DFT results

LaSeF (P-6m2); r2SCAN; elastic constant C13: 33.85 GPa; elastic constant C33: 142.4 GPa; elastic constant C44: 36.92 GPa; Poisson's ratio (Hill average): 0.286; longitudinal speed of sound in a polycrystal: 4.837 km/s; transverse speed of sound in a polycrystal: 2.650 km/s
TaMoSi (Ima2); TM; density of states within about 0.2 eV of the Fermi level: 0.772 states/eV per atom
ordered Hg₀.₂Zn₀.₈Te₀.₂S₀.₈ (P1, No. 1); r2SCAN; mean electron mass: 0.15 electron masses
Sn₄CuPd₂ (R3̄m, No. 166); r2SCAN (remark: without LO-TO splitting); top optical phonon: 214 cm⁻¹
ordered Ga₀.₈₇₅Al₀.₁₂₅S (P3m1, No. 156), -0.5% uniaxial deformation along [112̄0]; DD-RSH-CAM; calculated band gap: 2.5 eV
InAu₂PdCo (P3m1, No. 156); HSE06 (remark: not the ground state; without LO-TO splitting); top optical phonon: 216 cm⁻¹
MoMgN₂ (P6₃/mmc, No. 194), (101̄0) biaxial strain, ε_∥ = -4.5%, ε_⊥ = 0; DSH; calculated smallest direct gap: 2.160 eV
ordered Ga₀.₂₅Al₀.₇₅Sb₀.₂₅As₀.₇₅ (R3m, No. 160); AM05 (remark: doubtful: it includes the strain energy of another functional's geometry); energy of formation: -0.3 eV per atom
KTaO3 (R-3); MACE-MPA-0 (machine-learned potential); lowest optical phonon at the zone centre (negative if imaginary): 92.23 cm⁻¹
TaNiCu4 (F-43m); SevenNet-l3i5 (machine-learned potential) (remark: without LO-TO splitting); top optical phonon: 411 cm⁻¹
ZnBeI₃Br (P1, No. 1); rVV10; lattice constant a: 5.873 Å; lattice constant b: 6.314 Å; lattice constant c: 6.972 Å; density: 4.322 g/cm³; mean distance to the nearest neighbour: 2.387 Å
InSrCsI₆ (P312, No. 149); r2SCAN (remark: doubtful); hole mass (harmonic mean over directions): 7.620 m_e
B4 MgSe, uniaxial ε_[11̄00] = +2.25%, ε_⊥ = 0; r2SCAN (remark: without LO-TO splitting); top optical phonon: 291 cm⁻¹
Ga3Al4Sb7 (I-4m2); r2SCAN; hole mass (harmonic mean over directions): 0.145 m_e
Pb₂RuSrO₆ (R3̄, No. 148); HISS; net moment: 0.2 μB per atom
Al₂ZnSeS₃ (Cm, No. 8); r2SCAN; mean distance from the Al site to its 4 nearest neighbours: 2.305 Å